First-principles data

crystal & space group & theory & remark & computed offset of the lowest direct gap above the band gap from the TASK meta-GGA [eV] \\
\hline
LiAlSiO$_4$ & Imma & TASK & - & 0.00 \\
TlLuSe$_2$ & R$\bar{3}$m & TASK & - & 1.40 \\
Rb$_2$LiGaF$_6$ & R$\bar{3}$m & TASK & - & 0.00 \\
nordenskiöldine (CaSn(BO$_3$)$_2$) & - & TASK & - & 0.43 \\
KGaF$_3$ & R$\bar{3}$m & TASK & - & 0.42 \\
TmAgTe2 & P3m1 & TASK & 4f levels left out & 0.70 \\
K$_2$LiGaF$_6$ & Fm$\bar{3}$m & TASK & - & 0.00 \\
LiCoSiO$_4$ & Imma & TASK & - & 0.12 \\
Ca$_4$YO(BO$_3$)$_3$ & Cm & TASK & - & 0.05 \\
KMg2GaF6 & R3m & TASK & - & 0.04 \\
NaLuF$_4$ & P4/mmm & TASK & - & 0.00 \\
Sr$_3$Al$_2$Te$_2$O$_{12}$ & P$\bar{4}$m2 & TASK & - & 0.00 \\